DFT results

α-cristobalite SiO2 cut along the (101) plane and hydroxylated to 4.9 Q³ Si–OH groups per nm², etch step (*O)3SiF + HF(g) + H2O(g) → (*O)2SiF2 + *OH + H2O(g) (HF breaking the Si-O back bond, with H2O as the proton's relay; biaxially strained by -4%), simulation cell of 1.50 nm² by r2SCAN+rVV10 (remark: this method missed its lab check on barriers) → activation barrier (from the adsorbed state) 1.32 eV, transition-state energy (relative to the separated reactants) 0.01 eV, reverse barrier (from the adsorbed products) 0.27 eV